Computed values

* hexagonal EuPdP (space group P6<sub>3</sub>/mmc, #194): r²SCAN net spin moment 2.2 Bohr magnetons per atom
* Mg3TiZn8 (space group P3m1): r²SCAN net spin moment 0.0 Bohr magnetons per atom
* tetragonal Hf<sub>2</sub>CrNi<sub>9</sub> (space group P4/mmm, #123): r²SCAN net spin moment 0.2 Bohr magnetons per atom
* monoclinic MgAu(SeO<sub>3</sub>)<sub>2</sub> (space group C2/m, #12): r²SCAN net spin moment 0.0 Bohr magnetons per atom
* orthorhombic CeAuAl (space group Pnma, #62): r²SCAN net spin moment 0.4 Bohr magnetons per atom
* triclinic TiV<sub>12</sub>Mo<sub>6</sub> (space group P-1, #2): r²SCAN net spin moment 0.0 Bohr magnetons per atom
* orthorhombic Ba<sub>3</sub>CaLa<sub>2</sub>Cu<sub>6</sub>O<sub>14</sub> (space group Cmm2, #35): r²SCAN net spin moment 0.0 Bohr magnetons per atom
* phosphophyllite (Zn<sub>2</sub>Fe(PO<sub>4</sub>)<sub>2</sub>·4H<sub>2</sub>O): r2SCAN+U net spin moment 0.2 Bohr magnetons per atom